Simulation summary

Q: What does r2SCAN, with a whole hole give for cubic titanium carbide (element: C, hole: whole)?
A: The position of the first maximum in the first derivative of the full-core-hole C K-edge XAS spectrum is 281.6 eV, the full-core-hole first-peak position in C 1s XAS is 284.9 eV, the C K-edge XANES first-peak cross section (full core hole) is 2.614 Mb and the energy of the strongest C K-edge peak (full core hole) is 284.9 eV.